Relaxed structures from a DFT study of the gas-phase protolysis TaCp(CO)4 + HCOOH → Ta(HCOO)(CO)4 + CpH

They can include metastable forms and fragments. Learned potentials proposed many of the starting structures.

A free molecule (5 C, 1 H, 6 O and 1 Ta atoms, singlet), relaxed in ωB97X-D3(BJ):
13
pbc="F F F"
Ta 0.025 0.064 0.138
C 1.411 -0.052 -1.398
O 2.204 -0.122 -2.226
C 0.29 -1.934 -0.335
O 0.467 -3.043 -0.575
C -1.767 -0.79 -0.457
O -2.777 -1.239 -0.768
C -0.648 1.088 -1.531
O -1.042 1.675 -2.435
O -0.171 0.014 2.341
C 0.467 1.106 2.435
H 0.659 1.555 3.427
O 0.883 1.679 1.384

The products' complex (10 C, 7 H, 6 O and 1 Ta atoms, singlet), relaxed in ωB97X-D3(BJ):
24
pbc="F F F"
Ta -0.044 -0.42 -0.323
C -0.872 -0.76 1.81
H -1.194 -1.718 2.216
C 0.425 -0.157 1.966
H 1.189 -0.628 2.587
C 0.296 1.358 1.856
H 0.097 1.851 2.833
C -0.897 1.36 0.907
H -1.3 2.273 0.464
C -1.704 0.213 1.169
H -2.76 0.074 0.933
C 0.622 -1.628 -2.153
O 0.841 -2.338 -3.002
C -1.412 0.606 -1.763
O -2.168 1.146 -2.409
C 1.795 -1.3 0.337
O 2.809 -1.704 0.669
C -1.262 -2.099 -0.359
O -1.949 -3.025 -0.377
O 0.898 0.716 -3.088
C 1.578 1.272 -2.217
H 2.343 2.024 -2.508
O 1.482 1.058 -0.959
H 1.186 1.826 1.412
